Within r2SCAN+rVV10, the band of the C-C stretch of CH3 bonded to C (mixed with the N-C stretch of CH3 bonded to N; the higher in wavenumber of 2 such; one mode per cell) at the reacting site before the step (O)2Hf(NEtMe)2* + H2O → (O)2Hf(NEtMe)(OH)* + HNEtMe (earlier: Hf(NEtMe)4 binds at O-H and loses NEtMe as HNEtMe, then the grafted group loses NEtMe as HNEtMe to another O-H) on amorphous SiO2 with 4.1 OH/nm² (cell covering 1.5 square nanometres) (remark: not checked against measurements; one small patch, and a learned potential made the glass) is found to have an out-of-plane IR intensity per cell of 180 km/mol.